Calculated properties

Calculations on ZrAgAl$_{2}$ (space group P4/mmm) (in the ZrCuAl$_{2}$ lattice) with PBEsol yield an electrical resistivity at 300 K of 11.2 μΩ cm.
With PBEsol, we obtain for Mg$_{3}$Ir$_{2}$Ag (space group P4/mmm) an electrical resistivity at 300 K of 6.7 μΩ cm.